{"compound": "Si vacancy with added 4 H near the interface of nitrided SiO2 on 4H-SiC(11-20)", "system": "d = 2.2 Å into 4H-SiC from interface 1", "method": "r2SCAN meta-GGA", "remark": "one site in one model; a nearby site is lower; a lower state of another sort isn't counted; not checked against measurements", "binding energy (positive if bound) relative to 4 separate atoms of interstitial H 6.8 Å into the 4H-SiC (Fermi level at the CBM of 4H-SiC) [eV]": 9.78}